Calculated properties

When Ti₃As₂Te₂ (R3̄m) is calculated with r2SCAN+rVV10, the atomic volume is 21.4 Å3/atom.